Computed values

Within DFT-PBE, titanium cobalt nickel silicide (TiCoNiSi$_3$) (R3m) (-1% equibiaxial strain in (0001)) is found to have a density of electronic states g(E) within roughly 0.2 eV on either side of the Fermi level of 0.457 states/eV per atom, a total energy per atom referenced to zero strain of 2.378 meV atom⁻¹ and a ⟨σ$_∥$⟩ (tension positive) of -2.554 GPa.